Formula; Space group; Case; Functional; Remark; Result
MgNiIn; Pnma; -; DFT-r2SCAN; -; heat of formation -0.19 eV atom⁻¹
Bi5InLa2; Cmmm; Hg substitutional on In (HgIn), site fraction 1/4; PET-OMat-S (machine-learned potential); -; energy of substitution 0.05 eV
HfS8SnZr2; P3m1; Br substitutional on S (BrS) (site 1 of 8), site fraction 1/24; DFT (LDA); doubtful: the moment doesn't fit the electron count, so bands are partly filled on this k-mesh; "calculated maximum bandgap in the neighbourhood of the Fermi energy 0.460 eV; calculated electronic gap between occupied and empty levels 0.000 eV"
HfOsP; P31m; neutral Os-site vacancy (VOs), 27-atom host supercell, chemical potentials taken from the elemental phases; DFT-PBEsol; -; E_f 0.95 eV
BeH2; I-42d; (110) face, 8.3 Å thin film; DFT (LDA); -; electron affinity χ 2.35 eV
FeOsSnZr; P-43m; -; DFT-HSE06; -; "D_calc 11.93 g cm⁻³; average nearest-neighbour interatomic distance 2.716 Å; a-axis lattice constant 6.333 Å; average bond length from Os to its 8 closest atoms 2.767 Å"
Mg2CdZnS4; Cm; (010) surface, 9.9 Å film; DFT-r2SCAN; -; ionisation energy 6.48 eV
PbZnCd2SSe3; Pm; -; DFT-r2SCAN; -; hole effective mass (harmonic mean over directions) 1.024 m_e
RbZnP; P-6m2; -; DFT-HSE06; -; "calculated maximum bandgap in the neighbourhood of the Fermi energy 1.383 eV; calculated electronic gap between occupied and empty levels 1.383 eV"
Au4BiPd4; -; (100) surface slab, approximately 9 Å thick, indexed in the unit cell of the ordered structure; DFT-r2SCAN; -; average DOS within approximately ±0.2 eV of the Fermi level 0.488 states/eV per atom
Mg6O8Sn; Fm-3m; Cu substitutional on Mg (CuMg), site fraction 1/24; mBEEF; doubtful; calculated maximum bandgap in the neighbourhood of the Fermi energy 2.381 eV
Co3NiTi4; Amm2; -; DFT-PBEsol; doubtful: the cell and its end members may not have kept one structure; formation energy referenced to the Cmcm phases of TiCo and TiNi 12.70 meV per atom
Pd3NiSn6; P21/c; neutral Sn interstitial, 40-atom cell; DFT-r2SCAN; -; maximum displacement of a host atom from its unrelaxed position 2.293 Å
Ag4AuBa5; P4/mmm; neutral antisite Ba on the Au sublattice (BaAu), 40-atom host supercell, chemical potentials taken from the elemental phases; PET-OMat-S (machine-learned potential); -; E_f 2.48 eV
Ge2NiRuTi2; Pmn21; (100) face, 3.8 Å thin film; DFT-HSE06; -; work function 4.59 eV
B2O6U; C2; 2D sheet, 1 layer thick; rVV10; -; ionisation energy 8.13 eV